Computed values

crystal; space group; system; method; quadrupole coupling eQVzz/h of ⁹¹Zr [MHz]; field-gradient asymmetry η; net spin on the atom (in its Voronoi cell) [electrons]; net d spin on the atom (in its PAW sphere) [electrons]
monoclinic ZrO2; P21/c; La on Zr's site next to a vacancy of O, charge +2, spin 1/2, on the O site with 3 Zr at a mean 2.09 Å, about C1 symmetry, nucleus: Zr with 7 O at 2.07 to 2.22 Å, 4.37 Å from the atom with the most spin; HSE; -40.5; 0.67; 0.001; -0.001